Computed values

Within r2SCAN meta-GGA, rhombohedral CaBi₂SnO₆ (#146) is found to have an electron occupation of the 5p subshell per tin atom of 0.9, a normalized first moment of the occupied Sn 5p projected density of states about the VBM of -3.81 eV, an electron occupation of the 2p subshell per oxygen atom of 5.1 and a normalized first moment of the occupied O 2p projected density of states about the VBM of -2.25 eV.